## Hf(CN2)2 (Pbcn)
r2SCAN, averaged at 300 K, over all directions results
avg. mh*: 1.27 m_e

## La2NiMnO6 (lanthanum nickel manganese oxide) (P2_1/c)
r2SCAN+U, averaged at 300 K results
avg. mh*: 1.02 m_e

## Cd6MgCaBaP6 (P312)
r2SCAN, averaged at 300 K, over all directions results
avg. mh*: 0.45 m_e

## NaSc2PS2 (P-3m1)
r2SCAN+rVV10, without spin-orbit coupling, averaged at 300 K, over all directions results
avg. mh*: 0.44 m_e

## Ga2Ba2GeP2N8 (Pmn2_1)
r2SCAN+rVV10, without spin-orbit coupling, averaged at 300 K, over all directions results
avg. mh*: 2.61 m_e

## V4ZnS8 (F-43m)
r2SCAN, averaged at 300 K, over all directions results
avg. mh*: 4.48 m_e

## CaGaB2O6H (Pna2_1)
r2SCAN, averaged at 300 K, over all directions results
avg. mh*: 10.69 m_e

## RhScO3 (R3c)
r2SCAN+rVV10, without spin-orbit coupling, averaged at 300 K, over all directions results
avg. mh*: 4.09 m_e